Simulation summary

## WAl2 in No. 63
PBEsol results
remark: doubtful
resistivity times mean free path, ρλ (mean over directions): 32.97 10⁻¹⁶ Ω m²